A surface Al atom (bonded to 3 N and F; 1.8 Å below the adsorbate-free surface's top heavy atom; one of 2 alike) beside intact adsorbed MeOH on AlN(0001), with three F for every four top Al atoms (coverage 1.00 per nm²) was studied in HSE06 ΔSCF on r²SCAN+rVV10 geometries (remark: its lab check passed, but had no case like this; the slab has an unscreened polarization field; the slab's own field lowers the top's lines by roughly 0.55 eV against the substrate's; a bond of the surface opens), where its core-level Al 2p3/2 binding-energy shift (relative to the substrate's own line) equals 1.05 eV. Within r²SCAN, a freestanding [110]-oriented nanowire, 0.99 nm in diameter, of Os2Al3 [No. 139] (Al15Os10 per period, 25 atoms in total) (remark: partly reconstructed from the ideal cut; magnetic here, unlike the bulk, perhaps spuriously) is found to have a mean change in bond length on relaxing from the ideal cut of -0.5 % and a largest distance between nuclei across the wire of 9.3 Å. The 60 Zn atoms in amorphous Ga-Zn oxide (Ga:Zn = 1:5) (defect-free, quenched sample 3) was studied in LAK on r²SCAN geometries (remark: such values missed their lab check; a learned potential made the glass), where its mean size of the quadrupole coupling C_Q of ⁶⁷Zn (over all) equals 22.1 MHz, its mean size of the quadrupole coupling C_Q of ⁶⁷Zn (over the 47 bonded to 4 O) equals 22.2 MHz and its mean size of the quadrupole coupling C_Q of ⁶⁷Zn (over the 11 bonded to 5 O) equals 16.6 MHz. Interstitial Hf in θ-Al2O3 [C2/m] (in the lowest form on its migration path) was studied in r²SCAN (remark: depends on the cell's size; a rival form or path lies close; not checked against measurements), where its relaxation volume (charge +2, Fermi level at the valence band top) equals 28.1 Å³ and its relaxation volume (charge +2, Fermi level at the conduction band bottom) equals 42.4 Å³. Within r²SCAN, Zn_{i} in hafnium carbide [No. 225] (remark: not checked against measurements) is found to have a solution energy (against bulk Zn) of 6.27 eV. A Zn atom (bonded to 4 O; 2.48 Å from the defect) at two interstitial H from a split H2 (charge 0; as one H on metal and a hydroxyl; the metals nearest to either H are Zn at 1.6 Å, Zn at 1.9 Å, Ga at 2.3 Å, Zn at 2.5 Å and In at 2.7 Å) in amorphous oxide with a metal composition of In:Ga:Zn = 3:1:2 was studied in LAK on r²SCAN geometries (remark: such values missed their lab check; a learned potential made the glass; includes a lasting rearrangement of the glass; the sign means little, as η is near 1), where its quadrupole coupling C_Q of ⁶⁷Zn equals -25.8 MHz. the third intermediate in the aqueous cleavage of the Si-H bond of SiF3-H by NH2O⁻ (3 further explicit waters, etchant at 1 mol/L, associative path; at this point: adduct) was studied in B3LYP-D4/C-PCM, where its Si-H distance (bond to the leaving group) equals 1.504 Å. A Ga atom (bonded to 4 O; 2.86 Å from the defect) at interstitial H (charge -1; as H on metal; nearest metals Ga at 1.7 Å, Ga at 1.8 Å, Ga at 2.7 Å, Ga at 2.9 Å and Zn at 3.2 Å) in amorphous oxide with a metal composition of In:Ga:Zn = 1:4:1 was studied in HSE06 on r²SCAN geometries (remark: such values missed their lab check; a learned potential made the glass; usually not the lowest form at this charge; the sign means little, as η is near 1), where its quadrupole coupling C_Q of ⁷¹Ga equals -13.5 MHz. An O atom (bonded to 3 In and 1 Zn; 3.64 Å from the defect) at an O vacancy holding one H (charge +1; as H on metal; the missing O was bonded to 3 In; nearest metals In at 2.0 Å, In at 2.3 Å, In at 2.3 Å, Zn at 3.0 Å and In at 3.4 Å) in amorphous In-Zn mixed oxide with a molar In-to-Zn ratio of 5:1 was studied in HSE06 on r²SCAN geometries (remark: such values missed their lab check; a learned potential made the glass), where its quadrupole coupling C_Q of ¹⁷O equals 2.62 MHz. Within r²SCAN, Ni_Cu substitutional defect at the θ-CuAl2 (211) twin interface (number of solute atoms per unit GB area = 1.36 nm⁻²) (remark: not checked against measurements; may include another fault beside the boundary) is found to have a segregation energy from the same sort of site in bulk CuAl2 (negative if bound) (most stable site) of -0.18 eV. Si-Si oxidation in SiHF2-SiH3 (Si cluster model) by aqueous H2O2 + HCl (extra explicit H2O: 3, etchant: 1 M and preassociated, oxidation: multistep) was studied in ωB97M-V/C-PCM//B3LYP-D4 (remark: this method missed its lab check), where its Gibbs energy barrier at 25 °C (largest rise from the reactants or any minimum reached first) equals 88.4 kJ/mol and its log10 of the Eyring rate per bond in s⁻¹ (25 °C, 1 mol/L of preassociated etchant) equals -2.7. S_{Sb} in zinc-blende gallium antimonide (q = +1) was studied in r²SCAN, where its on-site force constant of S (in any direction) equals 5.0 eV/Å². Within HSE06 ΔSCF on r²SCAN+rVV10 geometries, an O atom (in C2H6GaO; bonded to H and Ga; accepting an H bond from O) of the adsorbed product of the step O-GaEt2* + H2O → O-GaEt(OH)* + C2H6 (earlier: GaEt3 binds at O-H and loses Et as C2H6) on hydroxylated (111) surface of bixbyite-type In2O3 with a bridging OH coverage of 3.4 nm⁻² (surface coverage 0.56 nm⁻²) (remark: its lab check passed, but had no case like this; the product may have lower forms) is found to have a core-level O 1s binding energy (from the vacuum level of the adsorbate-free surface, calibrated to one measured line) of 535.98 eV and a core-level O 1s binding-energy shift (relative to the substrate's own line) of 2.16 eV. the reaction Ti(CH3CH(CH3)O)4* + H* → Ti(CH3CH(CH3)O)3* + CH3CH(CH3)OH* on Si/Ti-terminated C54-TiSi2(131) (axes a < b < c) was studied in optB88-vdW//rev-vdW-DF2 (remark: the same calculation in rev-vdW-DF2 missed its lab check; the saddle is only one stage's, and another may be higher; DFT didn't follow the whole path), where its activation barrier from the separately adsorbed reactants equals 1.51 eV. the Ti_Al substitutional defect at the coincidence interface between RhAl(110) and O-terminated SiO2(0001) (α-quartz) (solute occupying the most compressed Al site, one per 1.25 nm², surface cells matched 10:6, rotated by 0°, SiO2 strained 0.9% and -1.1%) was studied in r²SCAN (remark: not checked against measurements; an idealized interface, with no sites tried inside the SiO2; the partner has distorted), where its segregation energy from a substitutional site in bulk RhAl (negative if bound) equals -0.85 eV. Within DD-PBE0 on HSE06 geometries, N on O's site next to Zr on La's site in hexagonal La2O3 [P-3m1] (charge +3, spin 1/2, on the O site with 4 La at a mean 2.39 Å, about C1 symmetry, nucleus: Zr with 5 O at 2.08 to 2.17 Å and 1 N at 2.25 Å, part of the defect, 2.25 Å from the atom with the most spin) (remark: the isotropic part lacks core polarization) is found to have an axial ⁹¹Zr hyperfine coupling b (A∥ = a + 2b) of -1.73 MHz. The (F_{O} + La_{Hf}) complex in HZO [No. 7] (polar orthorhombic phase, Hf and Zr in alternate (001) planes, charge 0, on the O site with 2 Hf at 2.04 to 2.13 Å and 1 Zr at 2.17 Å, atom: Hf with 6 O at 2.08 to 2.23 Å and 1 F at 2.10 Å, 2.1 Å from the defect) was studied in r²SCAN, where its Bader charge of Hf (ground state) equals 2.66 e and its change in the Bader charge of Hf (from the perfect crystal) equals 0.00 e. Within r²SCAN with HSE06 band edges, Cd_{Ge} in alpha-quartz germania (remark: not converged with the cell's size; an unsure finite-size correction; the carriers may be the host's own; a charge may not be stable; the host's gap may be too narrow; the carriers probably lie mostly on the host's atoms) is found to have a transition level above valence band (+4/+3) of 0.69 eV and a transition level below conduction band (+4/+3) of 4.79 eV. Re_{In} in InAl3P4 [No. 215] (ordered alloy, chemical potentials referenced to the elemental phases) was studied in rev-vdW-DF2 with HSE06 band edges (remark: not checked against measurements), where its formation energy with Fermi level in mid gap equals 2.59 eV and its most stable charge with Fermi level in mid gap equals 0.00 e. gaseous VCl3(NHtBu) (name: (tert-butylamido)trichlorovanadium) was studied in ωB97M-V//ωB97X-D3(BJ) (remark: not checked against measurements), where its vertical electron affinity equals 2.66 eV, its adiabatic electron affinity equals 3.25 eV and its anion vertical detachment energy equals 3.67 eV. Fe_6 on O-terminated TiN(111), O filling every site of the next N layer (lowest-lying isomer found, unreacted with the support) was studied in RPBE (remark: the same calculation in r2SCAN+rVV10 missed its lab check; rests on an intact structure that is metastable against reacting with the surface; an idealized termination), where its energy to split into adsorbed clusters of 3 and 3 atoms equals 2.02 eV. Within LAK on r²SCAN geometries, an O atom (bonded to 3 In and 1 Zn; 3.07 Å from the defect) at an O vacancy (charge +2; the missing O was bonded to 2 In and 1 Zn; nearest metals In at 2.2 Å, In at 2.3 Å, Zn at 2.5 Å, Zn at 2.9 Å and Ga at 3.5 Å) in amorphous oxide with a metal composition of In:Ga:Zn = 2:1:2 (remark: such values missed their lab check; a learned potential made the glass) is found to have a quadrupole coupling C_Q of ¹⁷O of -1.14 MHz. The reaction In-O-H* + SiCl4 → In-O-SiCl3* + HCl (next cycle's ligand exchange; following O-H* + InMe3 → O-InMe2* + CH4 and then O-InMe2* + H2O → O-InMe(OH)* + CH4 and then O-InMe(OH)* + H2O → O-In(OH)2* + CH4; the grafted In is bonded to one O and one OH of the surface) on α-cristobalite SiO2(101) with a single-silanol density of 4.9 nm⁻² (in-plane supercell area of 1.63 nm²) was studied in r²SCAN+rVV10 (remark: other bonds change too; the starting surface has a lower form), where its highest occupied level of the slab (after the step, with any gaseous product gone, relative to vacuum) equals -7.95 eV, its lowest unoccupied level of the slab (after the step, with any gaseous product gone, relative to vacuum) equals -2.81 eV and its change in the cell's outward dipole (after the step, with any gaseous product gone, from the surface before the step) equals -0.16 e Å. gaseous TiHCl (name: chlorohydridotitanium) was studied in binary-encounter-Bethe (BEB) theory on G0W0 levels//ωB97X-D3(BJ) (remark: not checked against measurements), where its total electron-impact ionization cross section at 70 eV equals 8.47 Å², its total electron-impact ionization cross section at 100 eV equals 8.09 Å², its total electron-impact ionization cross section at 200 eV equals 6.31 Å², its total electron-impact ionization cross section at 500 eV equals 3.68 Å² and its total electron-impact ionization cross section at 1000 eV equals 2.23 Å². the reaction Rh(C2H4)2(Cp)* → Rh(C2H4)2* + (Cp)* on Rh(111) precovered with 1.3 (Cp) per nm² (in-plane cell area 1.57 nm²) was studied in harmonic transition-state theory on rev-vdW-DF2 (remark: this method missed its lab check on clean surfaces' barriers; the path may rise further; any barrier to entering the layer is left out; only an estimate, as no saddle converged; may be too fast, as any rise to the separated fragments isn't counted), where its log10 of the reaction probability per collision from the gas (300 °C, if the layer doesn't block it) equals 0.0. Within HSE06-D3(BJ) on r²SCAN+rVV10 geometries, one O atom on free-standing graphene with a C6-ring vacancy (remark: barely checked against measurements; a lower site may be missing) is found to have a binding energy (at its deepest site, against the free atom, positive if bound) of 7.06 eV, an energy relative to ½ O2 (at its deepest site) of -4.38 eV and an energy relative to an adatom on the pristine sheet (at its deepest site) of -5.46 eV. the second transition state in the aqueous cleavage of the Si-O bond of Si(C6H5)(OH)2-OSiH3 (a cluster model of a low-k film or a silane's monolayer) by water (3 further explicit waters, in pure water, associative path; at this point: H transfer) was studied in B3LYP-D4/C-PCM, where its Si-O distance (bond to the leaving group) equals 1.782 Å and its magnitude of the imaginary frequency equals 475 cm-1. Within ωB97M-V//ωB97X-D3(BJ), the gas-phase dissociation Ru(CO)3(NCMe) → Ru(CO)2(NCMe) + CO (NCMe: acetonitrile) (remark: not checked against measurements) is found to have a bond dissociation energy at 0 K of 1.37 eV. gaseous Co(EtCp)(OH) (name: (ethylcyclopentadienyl)(hydroxo)cobalt) was studied in ωB97M-V without VV10//ωB97X-D3(BJ) (remark: not checked against measurements), where its mean static electronic polarizability equals 15.8 Å³. Within G0W0@ωB97X-D3(BJ)//ωB97X-D3(BJ), gaseous Zn(OSiMe3)2 (name: bis(trimethylsiloxo)zinc) (remark: not checked against measurements) is found to have a binding energy of occupied level 14 (counted from the highest, with levels of like energy grouped) of 15.8 eV, a binding energy of occupied level 15 (counted from the highest, with levels of like energy grouped) of 17.8 eV, a binding energy of occupied level 16 (counted from the highest, with levels of like energy grouped) of 18.2 eV, a binding energy of occupied level 17 (counted from the highest, with levels of like energy grouped) of 22.0 eV, a binding energy of occupied level 18 (counted from the highest, with levels of like energy grouped) of 22.9 eV and a binding energy of occupied level 19 (counted from the highest, with levels of like energy grouped) of 29.1 eV. Ca on Hf's site next to Si on Hf's site in monoclinic HfO2 [P21/c] (charge -1, spin 1/2, about C1 symmetry, nucleus: O with 1 Si at 1.73 Å, 1 Hf at 2.24 Å and 1 Ca at 2.78 Å, with the most spin) was studied in r²SCAN on HSE06 geometries (remark: this charge is never the stable one; in a test radical the isotropic part was over 25% off the all-electron value), where its isotropic ¹⁷O hyperfine coupling a equals -92.6 MHz and its axial ¹⁷O hyperfine coupling b (A∥ = a + 2b) equals -78.0 MHz. An N atom (bonded to 2 C and Si, and to Cu of the surface; one of 2 alike) of intact adsorbed SiMe(NMe2)3 on uncovered (111) face of copper (surface coverage 1.14 nm⁻²) was studied in r²SCAN on r²SCAN+rVV10 geometries (remark: the hole is probably overscreened in this small cell), where its Bader charge of N (with the core hole, counting its charge) equals -1.31 e and its adsorbate's gain of Bader electrons with the core hole (which overstates the charge transfer) equals 0.40.